CdHg3Te4 (No. 38) was studied in Stillinger-Weber (force field), where its atomic volume equals 33.8 Å³/atom.